First-principles data

Au$_4$BP (space group P4/mmm)
functional: r2SCAN
electronic density of states near the Fermi level (within about 0.2 eV): 0.419 states/eV per atom
unscreened plasma energy averaged over polarisation directions: 6.805 eV
intraband plasma energy for polarisation parallel to the basal plane: 6.671 eV
Drude plasma frequency for light polarized along c: 7.066 eV
bulk resistivity × MFP, directional mean: 9.105 10⁻¹⁶ Ω m²
(ρλ)_ab: 9.243 10⁻¹⁶ Ω m²

WGeSi (space group I4mm)
functional: PET-OMAD-S (machine-learned potential)
Hill shear modulus: 153.0 GPa
modulus of elasticity (Hill average): 365.6 GPa
elastic stiffness coefficient c$_{11}$: 363.6 GPa
elastic stiffness coefficient c$_{12}$: 118.8 GPa
elastic stiffness coefficient c$_{13}$: 96.57 GPa
elastic stiffness coefficient c$_{33}$: 451.6 GPa